{"formula": "SiGe7", "sg": "P3m1", "xc": "DFT (PBEsol)", "volume per atom [Å^3/atom]": 22.3}
{"formula": "Ge2SbPO", "sg": "Cm", "xc": "DFT (PBEsol)", "volume per atom [Å^3/atom]": 21.8}
{"formula": "AlBN2", "sg": "Amm2", "xc": "PBE+D3(BJ)", "formation energy [eV atom⁻¹]": -0.76}
{"formula": "wurtz-stannite Li2CdSnS4", "case": "(010) in-plane biaxial strain of +3%, no out-of-plane cell relaxation", "xc": "DFT (PBE)", "direction-averaged hole mass mh (harmonic mean) [mₑ]": 0.782, "strain energy Es [meV per atom]": 10.63, "average of the two in-plane principal stresses (tension taken as positive) [GPa]": 2.428}
{"formula": "TiWCo4 intermetallic", "sg": "R-3m", "xc": "r2SCAN meta-GGA", "volume per atom [Å^3/atom]": 12.4}
{"formula": "SrB6 (strontium boride)", "sg": "Pm-3m", "xc": "DFT (PBEsol)", "a [Å]": 4.176, "ρ [g cm⁻³]": 3.478, "mean NN distance [Å]": 1.891, "observed": "a = 4.195 Å (CaB6 type), density 3.39 g/cm³"}
{"formula": "tetragonal BaTiO3", "sg": "P4mm", "case": "under uniaxial strain of +1% in the [100] direction", "xc": "DFT (PBE)", "electron band mass [mₑ]": 0.66, "observed": "BaTiO3 (P4mm): electron mass 6.5 m_e (n-type)"}
{"formula": "Sr10As5ClBr4", "sg": "R-3m", "xc": "DFT (PBEsol)", "volume per atom [Å^3/atom]": 31.7}
{"formula": "Li2AuGe (lithium gold germanide)", "sg": "F-43m", "case": "lattice parameters set to Li2AuSn values", "xc": "PET-MAD-S 1.6 (machine-learned potential)", "remark": "without LO-TO splitting", "highest Γ-point phonon frequency [cm-1]": 312}
{"formula": "SnSiO4", "sg": "Pmmm", "xc": "PBE+D3(BJ)", "electron band mass [mₑ]": 0.23}
{"formula": "Cd2Mn2O7 (cadmium manganese oxide)", "sg": "Fd-3m", "xc": "WC", "N(E) within ~0.4 eV of EF [states/eV per atom]": 0.439, "near-EF spin polarization [%]": 95.28, "largest on-site spin moment [Bohr magnetons]": 2.143}
{"formula": "TiO2 (titanium oxide)", "sg": "P3221", "case": "(11-20) in-plane biaxial strain of -2.4%", "xc": "DFT (PBEsol)", "static k value": 8.2, "observed": "unstrained TiO2 (rutile, P42/mnm): static permittivity 173 (single crystal, along the principal crystal axis)"}
{"formula": "Ta2CoCuSn2", "sg": "P3m1", "xc": "DFT (PBE)", "volume per atom [Å^3/atom]": 17.3}
{"formula": "Sb2Te3", "case": "freestanding sheet", "xc": "HSE06@PBE", "computed direct gap Eg,dir [eV]": 1.143}
{"formula": "LiBiHf2O6 (lithium bismuth hafnium oxide)", "sg": "P4/mmm", "xc": "SevenNet-l3i5 (machine-learned potential)", "formation energy [eV atom⁻¹]": -2.55}
{"formula": "CdHgSTe", "sg": "P3m1", "case": "(0001) in-plane biaxial strain of -0.5%", "xc": "DFT (PBEsol)", "volume per atom [Å^3/atom]": 29.5}
{"formula": "Pb2SSe", "sg": "P3m1", "xc": "DFT-LDA", "formation energy [eV atom⁻¹]": -0.40}
{"formula": "RuW7 intermetallic", "sg": "Im-3m", "case": "uniaxial [111] strain of +1.6%, laterally clamped", "xc": "DFT (PBEsol)", "mean NN distance [Å]": 2.723, "smallest first-neighbour distance of tungsten [Å]": 2.723, "longest center-to-vertex distance in the W coordination polyhedron [Å]": 2.761}
{"formula": "TiNbN2 (titanium niobium nitride)", "sg": "P4/mmm", "case": "uniaxial [110] strain of +1%, laterally clamped", "xc": "DFT (PBE)", "mean NN distance [Å]": 2.167, "smallest first-neighbour distance of titanium [Å]": 2.167, "longest center-to-vertex distance in the Ti coordination polyhedron [Å]": 2.192}
{"formula": "ZrTiSe4 (zirconium titanium selenide)", "sg": "P-4m2", "xc": "r2SCAN meta-GGA", "computed direct gap Eg,dir [eV]": 0.355}
{"formula": "Sn2GeCdO4", "case": "freestanding sheet, lattice parameters set to Sn2GeZnO4 values", "xc": "r2SCAN meta-GGA", "remark": "without LO-TO splitting", "highest Γ-point phonon frequency [cm-1]": 564}
{"formula": "In2S2Se", "sg": "P-3m1", "xc": "HSE06 hybrid DFT", "computed band gap [eV]": 0.00}
{"formula": "SrZn2", "sg": "Fd-3m", "xc": "DFT (PBEsol)", "formation energy [eV atom⁻¹]": -0.15}
{"formula": "Li2HfWO6 (lithium hafnium tungsten oxide)", "sg": "P4/m", "xc": "DFT (PBEsol)", "volume per atom [Å^3/atom]": 11.5}